Calculated properties

With HSE06 (relaxed in HSE06), we obtain for the H2O/2OH defect from one additional water molecule in a-InGaZnO₄ (270 K/ps quench) (at a site beside a void where it rests at charge 0 as two hydroxyls, with O bonded to Ga at 1.91 Å, In at 2.22 Å, Zn at 2.35 Å, and O bonded to Zn at 2.00 Å, Zn at 2.06 Å, In at 2.25 Å) (remark: a learned potential made the glass; not checked against measurements, and a related check on crystals missed; one site in one model; includes a lasting rearrangement of the glass) an energy as two hydroxyls less that as the whole molecule of -1.05 eV.